Simulation summary

TaZnPd6 [P-6m2] by BLYP → calculated band gap 0.00 eV
SrAu<sub>2</sub> [P6/mmm, hexagonal] by LAK → ΔH<sub>f</sub> -0.86 eV/atom
Ti<sub>2</sub>FePd<sub>9</sub> [P4/mmm, tetragonal] by HSE12s → magnetization M 0.39 Bohr magnetons per atom
FeNi<sub>3</sub>S<sub>4</sub> [P-43m, cubic] by MACE-MPA-0 (machine-learned potential) → polycrystalline longitudinal sound velocity 4.435 km s⁻¹, S-wave velocity of the polycrystalline material 2.249 km s⁻¹, Debye temperature from elastic constants 294.6 K